Calculated properties

Ru-decorated Σ11 (113)[1-10] STGB of FCC Rh, dopant on Rh site, 1.19 dopant atoms/nm²
functional: DFT (r2SCAN)
remark: the solute's site lies off the boundary plane
min. Ru-Rh interatomic distance, d_min: 2.62 angstrom
Q_Bader of solute Ru: 0.24 e
increase in normal expansion over the pure, solute-free grain boundary: 0.00 angstrom